DFT results

* orthorhombic carbonyl azide [Pnma]: r2SCAN+rVV10 electron effective mass 4.40 m_e
* rhombohedral BaHg(SeO3)2 [R-3]: r2SCAN meta-GGA electron effective mass 1.30 m_e
* triclinic barium hexatitanate [P-1]: r2SCAN meta-GGA electron effective mass 5.70 m_e
* trigonal RbBiZnF6 [P-31c]: r2SCAN meta-GGA electron effective mass 1.20 m_e
* rhombohedral PbNpBr6 [R-3]: r2SCAN+rVV10 electron effective mass 4.20 m_e
* monoclinic FrAt2 [C2/m]: r2SCAN+rVV10 electron effective mass 0.23 m_e
* TlNpI6 [C2/m]: r2SCAN+rVV10 electron effective mass 3.80 m_e
* NdCuOSe [P4/nmm]: r2SCAN meta-GGA electron effective mass 0.31 m_e
* Y3Ga5SnO14 [P321]: r2SCAN meta-GGA electron effective mass 0.40 m_e
* Ba2Cu2S3 [C2/m]: r2SCAN+rVV10 electron effective mass 0.44 m_e
* MnTe2O5 [Pbcn]: r2SCAN+U electron effective mass 1.10 m_e
* trigonal CsNa2Bi [P-3m1]: r2SCAN+rVV10 electron effective mass 0.12 m_e
* monoclinic CmSCl [P21/c]: r2SCAN+rVV10 electron effective mass 6.80 m_e
* tetragonal Cu2GaAlTe4 [I-42m]: r2SCAN+rVV10 electron effective mass 0.21 m_e
* tetragonal Sr2PtTiO6 [I4/m]: r2SCAN meta-GGA electron effective mass 0.42 m_e
* triclinic Li2NpMo2O10 [P-1]: r2SCAN meta-GGA electron effective mass 5.20 m_e